Calculated properties

Crystal, Symmetry, Method, Result
MgSn3Te4, P4/mmm, r²SCAN+rVV10, LSPR quality factor −ε′/ε″ (λ = 633 nm) 0.36; absorptance averaged over the solar spectrum in the opaque limit 37 %; T_lum (film thickness 10 nm) 19 %; energy width ΔE of the hyperbolic window 0.00 eV; average interband ε₂ between 800 and 2500 nm 30
orthorhombic KSr2USe5, Immm, r²SCAN+rVV10, magnitude of the U spin magnetic moment with spin-orbit coupling 1.15 Bohr magnetons